{"formula": "InGaSc3AlN6", "sg": "Cm", "xc": "PBEsol", "remark": "doubtful: the cell and its end members may not have kept one structure", "E_mix (ref. InGaAl4N6 and InGaSc4N6, both Cm) [meV atom⁻¹]": 63.26}